Computed values

Within LC-ωPBE-D3(BJ)/SMD//B3LYP-D4 with no outer waters and a literature proton hydration energy, the aqueous equilibrium [Ti(C2O4)2(H2O)3] ⇌ [Ti(C2O4)2(OH)(H2O)]⁻ + H2O + H⁺ (ligand, in any protonation state: oxalate) (remark: the same calculation in ωB97M-V/SMD missed its lab check; the method's mean absolute error on like measurements is 4.1 log units) is found to have an acid dissociation constant (pKa) at 25 °C of -10.3.